First-principles data

Within PET-MAD-S 1.6 (machine-learned potential), CuK$_5$O$_2$Te [P4/mmm] is found to have a C44 of 6.97 GPa, a VRH Poisson's ratio of 0.311, a longitudinal wave speed c$_L$ in a polycrystal of 3.839 km/s, a S-wave velocity of the polycrystalline material of 2.009 km/s and a Debye temperature (elastic) of 219.1 K.
Ir$_3$Na$_3$S$_5$Se [Cm] was studied in r²SCAN, where its largest normal-mode wavenumber at the simulation cell's Brillouin-zone center equals 354.4 cm^-1 and its alloy formation enthalpy from the R$\bar{3}$m parent compounds NaIrS$_2$ and NaIrSe$_2$ equals 6.161 meV per atom.